First-principles data

Compound	Space group	Case	Theory	Result
Cl4I2K2Mn	I4/mmm, no. 139	-	PBEsol+DMFT	largest persistent d-electron local moment in the paramagnet 3.397 Bohr magnetons; largest instantaneous d-shell magnetic moment 3.595 Bohr magnetons
B4SrTi	Cmmm, no. 65	-	PBEsol+DMFT	largest persistent d-electron local moment in the paramagnet 0.036 Bohr magnetons; largest instantaneous d-shell magnetic moment 1.516 Bohr magnetons; mass enhancement m*/m 1.036
stannite-type Cu2GeMnSe4	-	Co-on-Cu substitution, 1/8 substitution	PBEsol+DMFT	largest persistent d-electron local moment in the paramagnet 4.343 Bohr magnetons; largest instantaneous d-shell magnetic moment 4.399 Bohr magnetons
BaMnGa3	P4/mmm	Al substituting for Ga, 1 in 18	PBEsol+DMFT	largest persistent d-electron local moment in the paramagnet 0.750 Bohr magnetons; largest instantaneous d-shell magnetic moment 2.221 Bohr magnetons
Al2MnPt3	P4/mmm, no. 123	Ni-on-Pt substitution (next to 8 Al and 4 Pt), 1/12 substitution	PBEsol+DMFT	largest persistent d-electron local moment in the paramagnet 3.914 Bohr magnetons; largest instantaneous d-shell magnetic moment 4.010 Bohr magnetons
AlInPd4Pt2	I4/mmm, no. 139	-	PBEsol+DMFT	largest persistent d-electron local moment in the paramagnet 0.037 Bohr magnetons; largest instantaneous d-shell magnetic moment 0.721 Bohr magnetons; mass enhancement m*/m 1.036
Fe2MnNi12Pt	I4/mmm, no. 139	neutral Pt-on-Fe antisite, 32 atoms per supercell	PBEsol+DMFT	largest persistent d-electron local moment in the paramagnet 3.713 Bohr magnetons; largest instantaneous d-shell magnetic moment 3.835 Bohr magnetons
BiO4Pd2	P-1, no. 2	-	PBEsol+DMFT	largest persistent d-electron local moment in the paramagnet 0.036 Bohr magnetons; largest instantaneous d-shell magnetic moment 1.115 Bohr magnetons